{"compound": "ordered YTe0.5Se0.5", "space_group": "P63/mmc, No. 194", "system": "(11-20) face, 4.1 Å film", "method": "HSE", "work function Φ [eV]": 3.57}
{"compound": "YInO3 (yttrium indium oxide)", "space_group": "P63cm, No. 185", "system": "titanium-on-indium substitution, 1 in 6", "method": "HSE", "remark": "doubtful: it includes the strain energy of another functional's geometry", "substitution energy E_sub [eV]": -3.28}